Simulation summary

A complex of a substitutional P dopant and a substitutional S dopant (P_Ge–S_Ge) in Ge (experimental lattice constants, q = +1) was studied in DFT-r2SCAN, where its Bader charge of Ge (one atom 3.0 Å from the defect's centre) equals 0.26 e, its Bader charge of Ge (mean over 2 atoms 3.1 Å from the defect's centre) equals 0.27 e, its Bader charge of Ge (mean over 3 atoms 3.2 Å from the defect's centre) equals 0.18 e, its Bader charge of Ge (mean over 4 atoms 4.1 Å from the defect's centre) equals 0.00 e, its Bader charge of Ge (mean over 5 atoms 4.2 Å from the defect's centre) equals 0.01 e and its Bader charge of Ge (mean over 3 atoms 5.0 Å from the defect's centre) equals 0.01 e.